Task: estimate the HSE06 with r2SCAN's spin-orbit shift result for monolayer tellurium dioxide stacked on monolayer bismuth tellurobromide.
Answer: theoretical lower sheet's gap 1.41 eV and theoretical upper sheet's gap 3.67 eV